Computed values

crystal & symmetry & case & theory & remark & ΔE_sub [eV] \\
\hline
Cd5 Mg1 S2 Te4 & #156 & phosphorus on the tellurium site (P_Te) (site 3 of 4), 1 in 12 & HSE06 & doubtful: it includes the strain energy of another functional's geometry & 1.87 \\